DFT results

- low-density amorphous InGaZnO4 (4.75 g/cm³), O atom (bonded to 1 Ga and 2 Zn; 2.92 Å from the defect) at interstitial H (charge +1; as a hydroxyl; nearest metals Zn at 2.4 Å, Ga at 2.5 Å, Zn at 2.7 Å, Zn at 3.3 Å and Zn at 3.3 Å): LAK on r2SCAN geometries (remark: such values missed their lab check; a learned potential made the glass; includes a lasting rearrangement of the glass) quadrupole coupling C_Q of ¹⁷O 5.34 MHz